At the r2SCAN + spin-orbit coupling level, electrons in AuInTe2 (space group I-42m) shows a Seebeck coefficient (1e+18 cm⁻³ doping, 900 K) of -558 μV/K, a Seebeck coefficient (1e+19 cm⁻³ doping, 900 K) of -365 μV/K, a Seebeck coefficient (1e+20 cm⁻³ doping, 900 K) of -202 μV/K and a Seebeck coefficient (1e+21 cm⁻³ doping, 900 K) of -80 μV/K.
According to r2SCAN+U and HSE06, Bi6CoO16S2 (space group C2, No. 5) has an electronic contribution to the dielectric constant of 4.15, a lattice contribution to the permittivity ε_latt of 18.5, a refractive index (RI) of 2.04, an optical birefringence of 0.157, a normal-incidence reflectivity from ε_∞ of 0.117 and an α_el of 44.3 Å³ per formula unit.
At the DFT-r2SCAN level, Pb2As3O6Br (space group P21/m, No. 11) (temperature: 300 K) shows a 100 × F_cubic/F_harmonic at classical thermal displacements of 16, a percentage share of four-phonon interactions in the scattering of heat-conducting phonons of 17 and a coherences' conductivity κ_C as a percentage of total lattice thermal conductivity of 36.
According to DFT-r2SCAN, CuGeON (space group Pmc21, No. 26) has a maximum longitudinal piezoelectric coefficient e_33* of 0.58 C/m², a largest longitudinal piezoelectric charge coefficient of 7.8 pC/N, a max. piezo charge constant d (shear mode) of 8.8 pC/N, a magnitude of d_h of 5.1 pC/N, an effective g_33 along the optimum direction of 115 mV m/N and a largest squared electromechanical coupling coefficient for thickness vibration of 5.2 %.
According to DFT-r2SCAN, AlTi2C (space group R3m, No. 160) has a square root of the per-axis mean-square displacement (MSD) of Ti at 0 K of 0.037 angstrom, a square root of the per-axis mean-square displacement (MSD) of Al at 0 K of 0.056 angstrom and a square root of the per-axis mean-square displacement (MSD) of C at 0 K of 0.051 angstrom.
At the r2SCAN + spin-orbit coupling level, holes in NaH4PO8S (space group P21, No. 4) (remark: The holes are so heavy that they may hop rather than move in bands, which the calculation assumes) shows a Seebeck coefficient (1e+18 cm⁻³ doping, 300 K) of 805 μV/K, a Seebeck coefficient (1e+19 cm⁻³ doping, 300 K) of 606 μV/K, a Seebeck coefficient (1e+20 cm⁻³ doping, 300 K) of 408 μV/K and a Seebeck coefficient (1e+21 cm⁻³ doping, 300 K) of 209 μV/K.
According to DFT-r2SCAN, GaSrSi (space group P-6m2, No. 187) has a SC gap of 2.1 meV, a relative spread of the superconducting gap of 21 %, a superconducting London penetration depth of 100 nm, a ξ of 14 nm, an electronic specific heat coefficient γ including electron-phonon enhancement of 11 mJ/(K² mol of formula units) and an electronic density of states N(E_F) for both spin directions of 0.33 per eV per atom.
At the DFT-r2SCAN level, AgBS2 (space group I-42d) shows a mean Ag on-site force constant of 54 N/m, a mean B on-site force constant of 198 N/m and a mean S on-site force constant of 198 N/m.